Relaxed structures from a DFT study of the gas-phase oxidative addition Pt(CH3)2(cod) + GeH4 → PtH(GeH3)(CH3)2(cod); cod: 1,5-cyclooctadiene

They can include metastable forms and fragments. Learned potentials proposed many of the starting structures.

A free molecule (10 C, 1 Ge, 22 H and 1 Pt atoms, singlet), relaxed in ωB97X-D3(BJ):
34
pbc="F F F"
Pt 0.675 0.462 -0.36
C 2.49 -0.067 -1.23
H 2.484 -1.14 -1.485
H 3.321 0.123 -0.538
H 2.67 0.497 -2.155
C 0.851 2.302 -1.32
H 1.798 2.785 -1.048
H 0.024 2.959 -1.005
H 0.82 2.217 -2.416
C -1.537 0.745 0.071
H -1.877 1.495 -0.649
C -0.822 1.19 1.177
H -0.629 2.263 1.251
C -0.723 0.389 2.47
H -1.657 -0.177 2.603
H -0.68 1.094 3.314
C 0.493 -0.553 2.552
H 1.344 -0.001 2.975
H 0.28 -1.387 3.246
C 0.941 -1.117 1.217
H 1.999 -1.389 1.16
C 0.095 -1.654 0.253
H 0.548 -2.306 -0.497
C -1.411 -1.801 0.452
H -1.598 -2.031 1.512
H -1.745 -2.686 -0.109
C -2.254 -0.59 0.005
H -3.18 -0.531 0.606
H -2.581 -0.743 -1.034
Ge -0.271 -0.268 -2.527
H -1.481 0.593 -2.982
H 0.788 -0.118 -3.645
H -0.768 -1.739 -2.623
H 1.593 1.18 0.759
